- α-cristobalite SiO2(101) slab bearing 4.9 NH2 per square nanometer of surface, gain peak (mostly the antisymmetric N-H stretch of weakly hydrogen-bonded NH2 bonded to Si) in the infrared difference spectrum (after less before, reacting groups only, field normal to the surface, 20 cm-1 line width) of the step N-H* + HfCl4 → N-HfCl3* + HCl, 1.6 nm² cell: r2SCAN+rVV10 (remark: such values missed their lab check in r2SCAN+rVV10; one of several forms of this termination; the product may have lower forms) harmonic wavenumber 3591 cm-1